Computed values

Task: estimate the r2SCAN+D3(BJ) result for InGaSSe (#6).
Answer: mean electron mass 0.17 m_e